LiLaPtSn (space group F4̄3m, No. 216)
functional: GGA-PBEsol
bulk modulus: 92 GPa